First-principles data

## Ge(100)-(2×1) with every dimer capped by one OH and one H, the OH groups aligned on one side of the row, Cl atom (bonded to Mo; one of 2 alike) of intact adsorbed MoO2Cl2, coverage 0.78 per nm²
r2SCAN on r2SCAN+rVV10 geometries results
remark: less sure, as electrons probably drifted into a level that the hole pulls down
Bader charge of Cl (with the core hole, counting its charge): 0.09 e
adsorbate's gain of Bader electrons with the core hole (which overstates the charge transfer): 0.25

## Ir(111), with a quarter layer of O in fcc hollows (2×2), Cl atom (in Cl4Nb; bonded to Nb, and to Ir of the surface; Cl-Nb 2.82 Å, Cl-surface Ir 2.41 Å) of reacted NbCl5 (split into Cl4Nb (on Ir and O) and Cl (on Ir)), coverage 0.98 per nm²
r2SCAN on r2SCAN+rVV10 geometries results
remark: other products may be lower
Bader charge of Cl (ground state): -0.44 e
Bader charge of Cl (with the core hole, counting its charge): 0.02 e
adsorbate's gain of Bader electrons with the core hole (which overstates the charge transfer): 0.69

## bare Rh(111), Cl atom (bonded to 3 Rh of the surface; one of 2 alike) of the adsorbed product of the step TiCl3* → TiCl2* + Cl* (earlier: TiCl4 dissociates at its bond to Cl), coverage 1.01 per nm²
r2SCAN on r2SCAN+rVV10 geometries results
remark: the product may have lower forms
Bader charge of Cl (ground state): -0.41 e
Bader charge of Cl (with the core hole, counting its charge): -0.01 e
adsorbate's gain of Bader electrons with the core hole (which overstates the charge transfer): 0.66

## clean GaAs(110), Cl atom (bonded to Cl) of intact adsorbed Cl2, coverage 0.74 per nm²
r2SCAN on r2SCAN+rVV10 geometries results
remark: at best metastable, as a reacted form is lower; less sure, as electrons probably drifted into a level that the hole pulls down
Bader charge of Cl (with the core hole, counting its charge): 0.10 e
adsorbate's gain of Bader electrons with the core hole (which overstates the charge transfer): 0.74

## bare Cu(111), Cl atom (bonded to Ge, and to Cu of the surface; one of 2 alike) of intact adsorbed GeCl2, coverage 1.14 per nm²
r2SCAN on r2SCAN+rVV10 geometries results
remark: at best metastable, as a reacted form is lower
Bader charge of Cl (ground state): -0.56 e
Bader charge of Cl (with the core hole, counting its charge): -0.03 e
adsorbate's gain of Bader electrons with the core hole (which overstates the charge transfer): 0.63

## pristine Al(111), Cl atom (in Cl3W; bonded to W, and to Al of the surface; one of 3 alike) of the adsorbed product of the step WCl4* → WCl3* + Cl* (earlier: WCl5 dissociates at its bond to Cl), coverage 0.91 per nm²
r2SCAN on r2SCAN+rVV10 geometries results
remark: the product may have lower forms
Bader charge of Cl (ground state): -0.75 e
Bader charge of Cl (with the core hole, counting its charge): -0.10 e
adsorbate's gain of Bader electrons with the core hole (which overstates the charge transfer): 0.67

## clean cubic TaN(100) in a distorted geometry, Cl atom (bonded to Ta of the surface; one of 3 alike) of reacted PCl3 (split into P (on N and Ta) and 3 × Cl (on Ta)), coverage 0.65 per nm²
r2SCAN on r2SCAN+rVV10 geometries results
remark: the thin slab distorts; the surface is metastable, as it has a lower form; other products may be lower
Bader charge of Cl (ground state): -0.61 e
Bader charge of Cl (with the core hole, counting its charge): 0.01 e
adsorbate's gain of Bader electrons with the core hole (which overstates the charge transfer): 0.48
range of the initial-state Cl 2p3/2 shifts over the like atoms (highest less lowest): 0.05 eV

## a-InGaZnO4 (6.9 OH/nm²), Cl atom (in AlCl; bonded to Al; accepting an H bond from O) of the adsorbed product of the step O-H* + O-AlCl2* → (O)2AlCl* + HCl (earlier: AlCl3 monomer binds at O-H and loses Cl as HCl), coverage 0.86 per nm²
r2SCAN on r2SCAN+rVV10 geometries results
remark: one small patch, and a learned potential made the glass; the surface is metastable, as it has a lower form; the product may have lower forms
Bader charge of Cl (ground state): -0.81 e
Bader charge of Cl (with the core hole, counting its charge): 0.02 e
adsorbate's gain of Bader electrons with the core hole (which overstates the charge transfer): 0.17

## additional Cl atom in a-Al60Ti40, in one cell, at the highest saddle of the easiest endless path, with nearby atoms Ti 2.26, Al 2.29, Ti 2.33, Ti 2.34 Å away
DFT (r2SCAN) results
remark: a learned potential made the glass
Bader charge of Cl: -1.17 e
rough partial volume of Cl: 24.4 Å³
change in the cell's magnetic moment on adding Cl: 0.14 μB
largest displacement of a host atom (one of Al): 0.87 Å

## bare Au(111), Cl atom (in Cl4Mo; bonded to Mo, and to Au of the surface; one of 2 alike) of the adsorbed product of the step MoCl5 → MoCl4* + Cl*, coverage 0.86 per nm²
r2SCAN on r2SCAN+rVV10 geometries results
remark: the real surface's full reconstruction is left out; the product may have lower forms
Bader charge of Cl (ground state): -0.50 e
Bader charge of Cl (with the core hole, counting its charge): 0.01 e
adsorbate's gain of Bader electrons with the core hole (which overstates the charge transfer): 0.63

## Si(100)-(2×1), with one NH2 and one H on each dimer, and every NH2 on the same side of the row, Cl atom (bonded to Si; Cl-Si 2.11 Å; one of 3 alike) of intact adsorbed SiCl4, coverage 0.85 per nm²
r2SCAN on r2SCAN+rVV10 geometries results
Bader charge of Cl (ground state): -0.75 e
Bader charge of Cl (with the core hole, counting its charge): -0.04 e
adsorbate's gain of Bader electrons with the core hole (which overstates the charge transfer): 0.15
range of the initial-state Cl 2p3/2 shifts over the like atoms (highest less lowest): 0.17 eV

## additional Cl atom in a-TaC, in one cell, at the most stable site, with nearby atoms Ta 2.44, Ta 2.56, Ta 2.64, C 2.69 Å away
DFT (r2SCAN) results
remark: a most stable site has a host atom moved to another place, and a lower one may have been missed; a learned potential made the glass
Bader charge of Cl: -0.70 e
rough partial volume of Cl: 19.4 Å³
largest displacement of a host atom (one of Ta): 2.53 Å

## clean (001) face of TiSi2 in the C54 structure, Cl atom (bonded to W) of intact adsorbed WCl5, coverage 0.64 per nm²
r2SCAN on r2SCAN+rVV10 geometries results
remark: the thin slab distorts; the surface is metastable, as it has a lower form; at best metastable, as a reacted form is lower
Bader charge of Cl (ground state): -0.59 e

## monoclinic O2Zr (P2_1/c, No. 14), chlorine at the oxygen position adjacent to strontium at the zirconium position (Cl_O–Sr_Zr), charge +3, on the O site with 3 Zr at 2.05 to 2.16 Å, atom: Cl with 4 O at 1.71 to 2.11 Å, 3 Zr at 2.55 to 3.11 Å and 1 Sr at 3.09 Å, part of the defect
DFT (r2SCAN) results
Bader charge of Cl (ground state): 0.78 e

## clean (101)-oriented anatase-type TiO2 surface, Cl atom (bonded to Hf) of intact adsorbed HfCl4, coverage 0.86 per nm²
r2SCAN on r2SCAN+rVV10 geometries results
Bader charge of Cl (ground state): -0.59 e
Bader charge of Cl (with the core hole, counting its charge): 0.11 e
adsorbate's gain of Bader electrons with the core hole (which overstates the charge transfer): 0.28

## (111) face of TiN with NH filling all positions of the missing next nitrogen layer, Cl atom (bonded to Al; accepting 2 H bonds from N; one of 3 alike) of intact adsorbed AlCl3, coverage 1.08 per nm²
r2SCAN on r2SCAN+rVV10 geometries results
remark: an idealized termination; a bond of the surface opens
Bader charge of Cl (ground state): -0.80 e
Bader charge of Cl (with the core hole, counting its charge): -0.02 e
adsorbate's gain of Bader electrons with the core hole (which overstates the charge transfer): 0.26
range of the initial-state Cl 2p3/2 shifts over the like atoms (highest less lowest): 0.06 eV